DFT results

Within WC, VSe in P63/mmc (on the lattice of VS) is found to have a density of states within about 0.2 eV of the Fermi energy of 0.699 states/eV per atom and an average Fermi velocity of 3.649 10⁵ m/s. the hafnium tungsten oxide HfWO5 in I4mm was studied in r2SCAN, where its formation enthalpy equals -2.8 eV/atom. Within rev-vdW-DF2, SnGe3S4 in Pm is found to have a hole effective mass (harmonic mean over directions) of 0.440 m_0. Within RPBE, rock-salt sodium fluoride is found to have a calculated lowest direct bandgap of 6.026 eV. When it is measured, the band gap is 11.5 eV. Within AM05, germanium(II) sulfide in R3m (+1.5% biaxial (0001) strain at constant perpendicular cell length) is found to have an elastic strain energy of 4.227 meV atom⁻¹ and an average in-plane stress (tensile positive) of 2.091 GPa. Ga2PAs in P-4m2 (using the Al2PAs cell parameters) was studied in PBEsol, where its electron effective mass equals 0.06 m_0. SrPbF4 in P4/nmm was studied in vdW-DF-C09, where its formation enthalpy equals -3.3 eV/atom. Within PBE, the barium calcium zirconium oxide Ba4CaZr5O15 in Cmmm (-1% [001] uniaxial strain) is found to have a maximum first-shell Ba–neighbour separation r_max of 3.104 Å and a mean lateral strain ε_lat of 0.212 %.